DFT results

We ran LAK on r2SCAN geometries on an O atom (bonded to 1 In, 1 Ga and 2 Zn at 1.83 to 2.17 Å) in underdense amorphous InGaZnO₄ of density 5.24 g/cm³ (pristine structure from quench run 2) (remark: such values missed their lab check; a learned potential made the glass; the sign means little, as η is near 1) and found that its NQCC C_Q for ¹⁷O is 3.02 MHz.